DFT results

crystal	symmetry	functional	remark	result
B5P2AsSb2	C2	DFT-r2SCAN	-	hole conductivity effective mass (directional harmonic mean) 0.258 m_e
GaPS2TeSe	P1	PBEsol+D3(BJ)	-	hole conductivity effective mass (directional harmonic mean) 0.659 m_e
Cu2MgSiS2Se2	Fmm2	DFT (LDA)	-	hole conductivity effective mass (directional harmonic mean) 0.443 m_e
Ba3SiSe4O	R3m	DFT (LDA)	doubtful	hole conductivity effective mass (directional harmonic mean) 1.458 m_e
Al5Ga2As2Sb5	R3m	TASK	-	hole conductivity effective mass (directional harmonic mean) 0.202 m_e
SrSbAsO6	P312	DFT-PBEsol	doubtful	hole conductivity effective mass (directional harmonic mean) 4.156 m_e
CsAuCaTe2	Cmme	optB88-vdW	-	hole conductivity effective mass (directional harmonic mean) 0.927 m_e
Mg6CdO7	R-3m	DFT-r2SCAN	doubtful: two programs disagree under PBEsol	hole conductivity effective mass (directional harmonic mean) 1.181 m_e
AlPSe3	C2/m	rVV10	doubtful	hole conductivity effective mass (directional harmonic mean) 0.588 m_e
MnHfBr6	R-3	DFT-r2SCAN	doubtful	hole conductivity effective mass (directional harmonic mean) 2.339 m_e
Sr3HgF8 (strontium mercury fluoride)	Pm-3m	DFT-r2SCAN	-	hole conductivity effective mass (directional harmonic mean) 2.661 m_e; polycrystalline shear modulus in the Voigt-Reuss-Hill approximation 30.08 GPa; modulus of elasticity (Hill average) 80.42 GPa; largest normal-mode wavenumber at the simulation cell's Brillouin-zone center 359.0 cm-1; mixing energy relative to SrF2 and HgF2 in the Fm-3m structure 8.007 meV/atom; Poisson's ratio (Voigt–Reuss–Hill average) 0.337
CsZnGaF6 (cesium zinc gallium fluoride)	P312	DFT-PBEsol	doubtful	hole conductivity effective mass (directional harmonic mean) 5.319 m_e
Zn2Cu4Si2Se7S	Pm	DFT-r2SCAN	-	hole conductivity effective mass (directional harmonic mean) 0.465 m_e; largest normal-mode wavenumber at the simulation cell's Brillouin-zone center 457.8 cm-1; mixing energy relative to Cu2ZnSiS4 and Cu2ZnSiSe4 in the Pmn21 structure 0.505 meV/atom
SnAsS3	R-3	mBEEF	-	hole conductivity effective mass (directional harmonic mean) 0.792 m_e
Sn2PtS6 (tin platinum sulfide)	P-3m1	DFT-r2SCAN	-	hole conductivity effective mass (directional harmonic mean) 2.397 m_e
LaSbS2F2	Pmn21	SCAN+rVV10	-	hole conductivity effective mass (directional harmonic mean) 1.302 m_e
SrAg2O2 (strontium silver oxide)	I41/amd	DFT-r2SCAN	-	hole conductivity effective mass (directional harmonic mean) 0.581 m_e
Cs2PoBr2Cl4	I4/mmm	DFT (LDA)	-	hole conductivity effective mass (directional harmonic mean) 1.574 m_e
ZnLaAsO	R-3m	DFT-PBEsol	-	hole conductivity effective mass (directional harmonic mean) 0.352 m_e; polycrystalline shear modulus in the Voigt-Reuss-Hill approximation 45.60 GPa; modulus of elasticity (Hill average) 117.4 GPa; C11 166.6 GPa; C12 63.66 GPa
Mg5S4Te	I-4m2	DFT (LDA)	-	hole conductivity effective mass (directional harmonic mean) 0.599 m_e; polycrystalline shear modulus in the Voigt-Reuss-Hill approximation 16.35 GPa; modulus of elasticity (Hill average) 44.66 GPa; C11 86.49 GPa; C12 35.11 GPa
CdSnGeZnSe4	Pm	DFT-PBEsol	-	hole conductivity effective mass (directional harmonic mean) 0.556 m_e; polycrystalline shear modulus in the Voigt-Reuss-Hill approximation 13.62 GPa; modulus of elasticity (Hill average) 35.65 GPa; Poisson's ratio (Voigt–Reuss–Hill average) 0.309; v_L (polycrystal) 2.954 km s⁻¹
ScAlSb2S6	R3m	rVV10	-	hole conductivity effective mass (directional harmonic mean) 0.828 m_e
SrBi2Al2O7 (strontium bismuth aluminum oxide)	R32	DFT-r2SCAN	doubtful	hole conductivity effective mass (directional harmonic mean) 4.492 m_e
CdHgBe4S6	P3m1	DFT-r2SCAN	-	hole conductivity effective mass (directional harmonic mean) 0.757 m_e